formula; case; method; remark; bare-surface work function Φ0 [eV]
bare (111)-oriented aluminum surface; ordered monolayer of the phosphonic acid C10H6F17O3P (R-PO(OH)2 → RPO3* + H2, R = 1H,1H,2H,2H-perfluorodecyl), molecules packed at 2.42 per nm², 1 to a cell; optB88-vdW on rev-vdW-DF2 geometries; "not checked against measurements; noisy by about 0.05 eV"; 4.21